| crystal | symmetry | system | theory | remark | result |
|---|---|---|---|---|---|
| trigonal Sc6RuP2 | P31m | H_{i}^0, 27-atom cell, μ_i = μ_i(pure element) | HSE06 | doubtful: it includes the strain energy of another functional's geometry | E_form -0.97 eV |
| orthorhombic LaPd4Ga | Cmmm | Zn_{Ga}, substitution level 1/6 | optB88-vdW | - | electronic density of states near the Fermi level (within about 0.4 eV) 0.346 states/eV per atom |
| trigonal Zn6Se5Te | P3m1 | - | LDA | - | calculated largest E_g near the Fermi energy 0.281 eV; calculated ε(lowest unoccupied) − ε(highest occupied) 0.281 eV |
| hexagonal Mn3Fe2Ge3 | P6_3/mcm | Mo_{Fe}, substitution level 1/8 | MS-B86bl | - | electronic density of states near the Fermi level (within about 0.4 eV) 0.488 states/eV per atom; spin polarization P close to the Fermi level -34.97 %; M_tot per cell 54.28 Bohr magnetons; maximum local spin moment 3.464 Bohr magnetons |
| Zr6CN2 | P-31m | (10-10) surface, 9.8 Å film | MACE-MPA-0 (machine-learned potential) | - | γ_surf 1.86 J/m^2 |
| trigonal ordered CsLaS0.5Se1.5 | P3m1 | As_{Se} (site 3 of 3), substitution level 1/12 | r2SCAN | - | unit-cell edge length a 4.438 angstrom; unit-cell edge length c 16.67 angstrom; avg. dopant–NN distance (3 neighbors) 3.071 angstrom; volumetric strain based on volume per atom 0.230 % |
| hexagonal YIr6Ge3Si | P-6m2 | Ir_{i}^0, 33-atom cell, μ_i = μ_i(pure element) | r2SCAN-L | doubtful: it includes the strain energy of another functional's geometry | E_form 4.29 eV |
| triclinic Ag4Hg3Sn2Se9 | P1 | Ga_{Hg} (site 2 of 3), substitution level 1/6 | HSE06 | - | calculated ε(lowest unoccupied) − ε(highest occupied) 0.000 eV |